DFT results

bismuth antimonide (BiSb) (space group F-43m) by PBE+D3 -> volume 44.1 Å3/atom
AgBrIRb (space group R3m) by MACE-MPA-0 (machine-learned potential) -> volume 35.8 Å3/atom